Q: What does r²SCAN give for Ba2CdOsO6 in Fm-3m?
A: The net magnetic moment is 0.20 μB/atom.

Q: What does r2SCAN+rVV10 give for monoclinic H₁₂N₆NiO₄ in C2/m (+2.4% uniaxial strain along [010])?
A: The net magnetic moment is 0.09 μB/atom.